HSE06 on r2SCAN geometries predicts that an In atom (bonded to 4 O; 3.46 Å from the defect) at an O vacancy (charge +2; the missing O was bonded to 2 In and 1 Ga; nearest metals In at 2.1 Å, Ga at 2.4 Å, In at 2.8 Å, In at 3.1 Å and In at 3.5 Å) in amorphous InGaO_x (In/Ga = 3/1) (remark: such values missed their lab check, which had only other elements; a learned potential made the glass; includes a lasting rearrangement of the glass) has a ¹¹⁵In C_Q of -196 MHz.
r2SCAN meta-GGA predicts that an In atom (bonded to 5 O; 3.43 Å from the defect) at an O vacancy holding one H (charge -1; as H on metal; the missing O was bonded to 2 In and 1 Ga; nearest metals Ga at 1.6 Å, In at 2.3 Å, Ga at 3.3 Å, In at 3.6 Å and In at 3.7 Å) in reduced-density amorphous InGaZnO4 (ρ = 4.75 g cm⁻³) (remark: such values missed their lab check, which had only other elements; a learned potential made the glass; metals trap two of the electrons, and in HSE06 such forms are almost never as stable as charge +1) has a ¹¹⁵In C_Q of 79 MHz and an asymmetry parameter of the nuclear quadrupole interaction of 0.36.
r2SCAN meta-GGA predicts that an In atom (bonded to 5 O at 2.04 to 2.20 Å) (the higher in coupling of 2 such) in amorphous In-Ga-Zn oxide (In:Ga:Zn = 1:1:2) (defect-free, quenched sample 5) (remark: such values missed their lab check, which had only other elements; a learned potential made the glass) has a ¹¹⁵In C_Q of 229 MHz and an asymmetry parameter of the nuclear quadrupole interaction of 0.83.
r2SCAN meta-GGA predicts that an In atom (bonded to 5 O; 2.26 Å from the defect) at an O vacancy (charge +2; the missing O was bonded to 4 In; nearest metals In at 2.1 Å, In at 2.3 Å, In at 2.6 Å, In at 2.7 Å and Zn at 3.0 Å) in amorphous InZnO_x (In/Zn = 1/1) (remark: such values missed their lab check, which had only other elements; a learned potential made the glass; includes a lasting rearrangement of the glass) has a ¹¹⁵In C_Q of 145 MHz and an asymmetry parameter of the nuclear quadrupole interaction of 0.72.